Simulation summary

r2SCAN predicts that V3Cr (P4/mmm) (remark: without LO-TO splitting) has a highest phonon wavenumber at q = 0 (without LO–TO splitting) of 299 1/cm.